{"compound": "GaN", "system": "pair made of the F interstitial and the F interstitial, in its lowest form at each charge", "method": "HSE06", "remark": "not checked against measurements", "(-1/-2) charge transition level above the VBM at -1.5% hydrostatic volume change [eV]": 2.139, "(-1/-2) charge transition level above the VBM at +1.5% hydrostatic volume change [eV]": 2.085, "(-1/-2) charge transition level above the VBM at -2% biaxial strain in the (001) plane [eV]": 2.178, "(-1/-2) charge transition level above the VBM at +2% biaxial strain in the (001) plane [eV]": 1.893, "(-1/-2) charge transition level above the VBM at -1% strain under uniaxial stress along [100], most favorable defect orientation [eV]": 2.085, "(-1/-2) charge transition level above the VBM at +1% strain under uniaxial stress along [100], most favorable defect orientation [eV]": 2.062}
{"compound": "α-cristobalite SiO2(101) with 4.9 single silanols per nm²", "system": "etch step (*O)2SiF2 + CH3F(g) → (*O)SiF3 + *OCH3 (CH3F breaking the Si-O back bond; once the site has reacted with 1 HF), 1.63 nm² cell", "method": "transition-state theory on HSE06-D3(BJ)//r2SCAN+rVV10 with a ωB97M-V cluster correction", "remark": "r2SCAN+rVV10 missed its lab check on barriers", "log10 of the reaction rate per free site in s⁻¹ from the gas phase at 1 Torr and 25 °C": -37.3, "log10 of the reaction rate per free site in s⁻¹ from the gas phase at 1 Torr and 250 °C": -20.5, "log10 of the reaction rate per free site in s⁻¹ from the gas phase at 1 Torr and 600 °C": -11.3, "log10 k (k in s⁻¹, reaction from the adsorbed state, 25 °C)": -33.7, "log10 k (k in s⁻¹, reaction from the adsorbed state, 250 °C)": -14.4, "log10 k (k in s⁻¹, reaction from the adsorbed state, 600 °C)": -4.0}
{"compound": "HfZrO4", "space_group": "Pc", "system": "C on O's site next to a vacancy of O, polar orthorhombic phase, Hf and Zr in alternate (001) planes, charge +3, spin 1/2, on the O site with 1 Hf and 2 Zr at a mean 2.11 Å and the O site with 2 Hf and 1 Zr at a mean 2.11 Å, about C1 symmetry, nucleus: Zr with 7 O at 2.09 to 2.29 Å, 3.18 Å from the atom with the most spin", "method": "HSE06", "C_Q(⁹¹Zr) [MHz]": 22.7, "EFG asymmetry parameter η": 0.81, "∫(ρ↑ − ρ↓) dV over the atom's Voronoi cell [electrons]": 0.011, "PAW-sphere s spin population of the atom [electrons]": 0.004, "local p-channel spin population (PAW-sphere projection) [electrons]": 0.001, "N_d↑ − N_d↓ in the atom's PAW sphere [electrons]": 0.006}
{"compound": "the reaction cyclo[CH(SiI2)CHCHCHCH]* → cyclo[CH(SiI)CHCHCHCH]* + I* on Si-terminated CoSi2(111)", "method": "optB88-vdW//rev-vdW-DF2", "remark": "the same calculation in rev-vdW-DF2 missed its lab check; the saddle has no imaginary mode on a rigid slab", "transition-state energy relative to the adsorbed reactant [eV]": 0.06}
{"compound": "ligand substitution [In(H2O)6]³⁺ + C2H3O3⁻ → [In(C2H3O3)(H2O)4]²⁺ + 2 H2O in water", "system": "ligand, in any protonation state: glycolate", "method": "DLPNO-CCSD(T)/CBS//B3LYP-D4 plus ωB97M-V/SMD solvation with no outer waters", "remark": "the same calculation in ωB97M-V/SMD missed its lab check; the method's mean absolute error on like measurements is 9.5 log units", "lg K for complex formation at 25 °C": 11.9}
{"compound": "clean Ru(0001)", "system": "reaction MoO2Cl2 → MoOCl2* + O* at a full inhibitor layer of pyridine (bound by pyridine → pyridine*; 2.5 per nm²), 1.57 nm² cell", "method": "r2SCAN+rVV10", "remark": "not checked against measurements", "transition-state energy relative to the separated reactants [eV]": -0.43, "E_a from the adsorbed state [eV]": 2.02, "transition-state destabilization by the inhibitor (positive if raised), inhibited minus uninhibited surface at their respective best sites [eV]": 2.63, "reaction energy from the separated reactants to the adsorbed products [eV]": -1.44}
{"compound": "scission of a ring bond in cyclo[CCCH2CH2CCCH2CH]*, yielding CCH2CH2CCCH2CHC*, on Ir(111)", "method": "optB88-vdW//rev-vdW-DF2", "remark": "the same calculation in rev-vdW-DF2 missed its lab check", "transition-state energy relative to the adsorbed reactant [eV]": 1.07}
{"compound": "amorphous 2:1:1 indium-gallium-zinc oxide", "system": "O atom (bonded to 1 In and 4 Zn; 3.73 Å from the defect) at an O vacancy (charge 0; the missing O was bonded to 2 In and 1 Ga; nearest metals Ga at 1.6 Å, In at 1.9 Å, In at 2.6 Å, Zn at 2.7 Å and Zn at 2.9 Å)", "method": "r2SCAN", "remark": "such values missed their lab check; a learned potential made the glass", "nuclear quadrupole coupling constant C_Q of ¹⁷O [MHz]": 1.41, "EFG asymmetry parameter η": 0.30}
{"compound": "amorphous 1:2:1 indium-gallium-zinc oxide", "system": "Ga atom (bonded to 5 O; 3.31 Å from the defect) at interstitial H (charge +1; as a hydroxyl; nearest metals Ga at 2.4 Å, In at 2.6 Å, In at 2.7 Å, In at 2.9 Å and In at 3.0 Å)", "method": "HSE06 on r2SCAN geometries", "remark": "such values missed their lab check; a learned potential made the glass", "⁷¹Ga C_Q [MHz]": -25.0}
{"compound": "cubic ZnS", "system": "substitutional Cu on the Zn site, in its lowest form at each charge", "method": "DD-r2SCAN", "remark": "not checked against measurements", "Ω_rel for q = -1 with E_F at the valence-band maximum [Å³]": -4.3, "defect relaxation volume in charge state -1 at E_F = E_CBM [Å³]": -14.2, "dE_f/dε_∥ ((001) biaxial strain, tension positive, charge state -1, E_F = E_VBM) [meV/%]": 17, "strain derivative of the defect formation energy under uniaxial tension along [110], charge state -1, Fermi level at the VBM [meV/%]": 9}
{"compound": "InP", "space_group": "F-43m", "system": "under a constant hydrostatic pressure of 8 GPa, in tension along [100], other stresses relaxed, stress and strain counted from the hydrostatic state", "method": "r2SCAN", "remark": "past the first instability in r2SCAN", "volumetric strain at a tensile strain of 33.8% [%]": 6.9, "volumetric strain at a tensile strain of 35% [%]": 6.1}
{"compound": "Si2N2O", "space_group": "No. 36", "system": "substitutional Zn on the Si site, charge -1, spin 1/2, about C1 symmetry, nucleus: Zn with 1 O at 1.85 Å and 3 N at 1.91 to 2.03 Å, part of the defect, 2.03 Å from the atom with the most spin", "method": "PBEsol on HSE06 geometries", "quadrupole coupling constant of ⁶⁷Zn [MHz]": 23.4, "∫(ρ↑ − ρ↓) dV over the atom's Voronoi cell [electrons]": 0.048}
{"compound": "ZrGa", "space_group": "I41/amd", "system": "r2SCAN structure", "method": "r2SCAN with spin–orbit coupling", "mean Fermi velocity v_F [×10⁵ m/s]": 4.23}
{"compound": "layer of atomic chlorine adsorbed on silicon-terminated TiSi(210) (cell axes ordered b < c < a)", "system": "0.97 nm² cell", "method": "RPBE//rev-vdW-DF2", "remark": "not checked against measurements; at best metastable in rev-vdW-DF2", "average formation energy per adsorbed species at 12.3 per square nanometre, relative to Cl2 in the gas phase [eV]": -0.97}
{"compound": "wurtzite GaN with Sr on 25% of the cation sites and Ge on 25% of the cation sites", "system": "stress-free, one quasi-random Ga24Sr12Ge12N48 cell", "method": "HSE06", "remark": "this method missed its lab check", "calculated VBM–CBM gap (counting any defect levels) [eV]": 1.40}
{"compound": "zinc blende Al0.75Sc0.25N with Si on 18.8% of the cation sites and compensating vacancies on 6.25% of the cation sites", "system": "stress-free, one quasi-random Al24Sc12Si9N48 cell", "method": "LDA", "remark": "not checked against measurements", "energy relative to the wurtzite phase [meV per formula unit]": 65.5}
{"compound": "gaseous S2F2", "system": "name: disulfur difluoride", "method": "PBE0-D3(BJ)//ωB97X-D3(BJ)", "ionization energy without geometry relaxation [eV]": 10.84, "adiabatic IE [eV]": 10.19}
{"compound": "the gas-phase dissociative electron attachment e⁻ + AlH(PH3) → Al(PH3) + H⁻", "method": "B2GP-PLYP-D3(BJ)//ωB97X-D3(BJ)", "remark": "not checked against measurements", "thermochemical onset at 0 K [eV]": 2.39}
{"compound": "gas-phase oxidative addition Pt(CH3)2(cod) + H2 → PtH2(CH3)2(cod)", "system": "cod: 1,5-cyclooctadiene", "method": "ωB97X-D3(BJ)", "remark": "the path may end in a higher isomer of the product", "hydrogen–hydrogen distance for the ruptured bond in the reaction product [Å]": 3.24, "product Mayer bond order (MBO) for the broken H–H bond": 0.12, "Pt–H internuclear separation for the product's new bond [Å]": 1.63, "product Mayer bond order for the newly created Pt–H bond": 0.74, "net atomic charge of Pt in the product from Hirshfeld population analysis [e]": 0.43}
{"compound": "hydroxylated α-Al2O3(0001) slab carrying 15.3 bridging OH groups per square nanometer of surface", "system": "N atom (in C3H8HfN; bonded to 2 C and Hf) of the adsorbed product of the step O-H* + (O)2Hf(NEtMe)2* → (O)3Hf(NEtMe)* + HNEtMe (earlier: Hf(NEtMe)4 binds at O-H and loses NEtMe as HNEtMe, then the grafted group loses NEtMe as HNEtMe to another O-H), coverage 0.73 per nm²", "method": "PBEsol ΔSCF on r2SCAN+rVV10 geometries", "remark": "its lab check passed, but had no case like this; the product may have lower forms", "N 1s BE (vs. E_vac of the adsorbate-free surface, one-point calibration to experiment) [eV]": 401.78}
{"compound": "gas-phase reaction W(CH3)6 → W(CH3)5 + CH3", "method": "a collision-limit estimate on ωB97M-V//PBE0-D3(BJ) with Lindemann falloff", "remark": "not checked against measurements", "decadic logarithm of the maximum rate coefficient in s⁻¹ at 300 °C in 100 Pa of N2": 5.5}
{"compound": "rutile TiO2 with 2 Nd for Ti and 1 O vacancy in 16 formula units", "system": "lowest arrangement found, stress-free, space group P1, the ideal rutile cell's axes a ≤ b, single domain at 0 K and fixed strain", "method": "PBEsol", "remark": "the same calculation in r2SCAN+rVV10 missed its lab check; the rutile cell is partly reconstructed; the rutile cell can't hold a distortion that may lower it; the field probably drives it into or near another form; the cell is polar, so this may be a frozen ferroelectric's response; undoped rutile TiO2 comes out much too soft", "effective k value along c over ±1 MV/cm": 134, "field-induced polarization at 1 MV/cm along c (stiffer field polarity) [μC/cm2]": 7.82, "stored energy density at 1 MV/cm along c (stiffer field polarity) [J/cm³]": 3.80, "induced polarization at 1 MV/cm in the softer direction along the c axis [μC/cm2]": 15.71, "energy storage density at 1 MV/cm in the softer direction along the c axis [J/cm³]": 9.11}
{"compound": "p(2×2) asymmetric-dimer reconstruction of clean Si(100)", "system": "N atom (bonded to O and Co, and to Si of the surface) of intact adsorbed Co(CO)3(NO), coverage 0.85 per nm²", "method": "PBEsol ΔSCF on r2SCAN+rVV10 geometries", "remark": "its lab check passed, but had no case like this; less sure, as electrons probably drifted into a level that the hole pulls down", "N 1s BE (vs. E_vac of the adsorbate-free surface, one-point calibration to experiment) [eV]": 403.15}
{"compound": "Ru_Al defect at the Σ9 (221)[1-10] symmetric tilt GB in CsCl-type RuAl", "system": "1.25 solute atoms per nm²", "method": "r2SCAN + Landauer transport", "remark": "this method missed its lab check on pure metals' clean boundaries; may not be converged", "solute contribution to the specific grain boundary resistance [fΩ m²]": 0.341, "RA [fΩ m²]": 1.19, "1 − T̄ (T̄ = mean electron transmission probability) [%]": 62.1, "ballistic Landauer conductance per unit area [×10¹⁵ S/m²]": 0.5217}
{"compound": "gaseous Fe(acac)⁺", "system": "quintet, cation of: (acetylacetonato)iron", "method": "ωB97X-D3(BJ)", "ZPE [eV]": 3.082}
{"compound": "gas-phase reaction ZnH(NEt2) → Zn + HNEt2", "method": "r2SCAN-D4//PBE0-D3(BJ)", "remark": "not checked against measurements", "298 K reaction enthalpy [kJ/mol]": 25.8}
{"compound": "reconstruction of the F-bearing fluorinated (10-10) face of hexagonal wurtzite ZnO, with 2.2 O removed per nm² and 2 F put in place of each", "system": "reaction O(surface) + F2(g) → 2 F(surface) + 1/2 O2(g), 1.34 nm² cell", "method": "rev-vdW-DF2//r2SCAN+rVV10", "remark": "not checked against measurements; a rebuilt layer, which a real surface needn't reach", "integral reaction energy at this coverage, averaged from zero coverage [eV]": -4.18}
{"compound": "MoCoB", "space_group": "No. 62", "system": "r2SCAN structure, axes b < a < c", "method": "LAK", "resistivity–mean free path product for transport along a, constant-λ approximation [×10⁻¹⁶ Ω m²]": 46.2, "b-axis ρ₀λ figure of merit in the constant-mean-free-path approximation [×10⁻¹⁶ Ω m²]": 26.7, "product of bulk resistivity and electron mean free path for current along c, with constant mean free path [×10⁻¹⁶ Ω m²]": 40.6, "ρ_0λ from the directionally averaged conductivity in the constant-mean-free-path approximation [×10⁻¹⁶ Ω m²]": 35.8}
{"compound": "w-GaN:Lu with Lu at 16.7% of cation sites", "system": "(0001) film at +1% biaxial strain, one quasi-random Ga40Lu8N48 cell, uniform polarization reversal through the layered hexagonal structure", "method": "r2SCAN+rVV10", "average displacement of the anions with respect to the cations [Å]": 1.196, "effective charge of an anion over its travel [e]": -3.03}
{"compound": "the reaction CH2CHCCH2* → CH2CCHCH* + H* on Rh(111)", "method": "rev-vdW-DF2", "transition-state C–H bond length for the bond being broken [Å]": 1.58, "imaginary frequency of the transition state (magnitude, rigid slab) [1/cm]": 792, "q_ads(TS), net Bader charge [e]": -0.37, "ZPE correction to E_a,fwd [eV]": -0.14}
{"compound": "gaseous InCl(dmae)", "system": "name: chloro(2-dimethylaminoethoxo)indium", "method": "ωB97M-V//ωB97X-D3(BJ)", "remark": "not checked against measurements", "adiabatic electron affinity EA_ad [eV]": 2.40}
{"compound": "the reaction NH3* + Cl* → NH2* + HCl* on N/Ti-terminated TiN(100)", "method": "harmonic transition-state theory on optB88-vdW//rev-vdW-DF2", "remark": "the same calculation in rev-vdW-DF2 missed its lab check on barriers; freeing the products takes more than this barrier; a lower minimum lies just before the saddle; no saddle, and the path may rise further; a reactant or product has no intact minimum", "log10 k_fwd (s⁻¹ per site, unit coverages) at 200 °C": -5.4, "log10 k_fwd (s⁻¹ per site, unit coverages) at 300 °C": -2.0, "log10 k_fwd (s⁻¹ per site, unit coverages) at 400 °C": 0.4}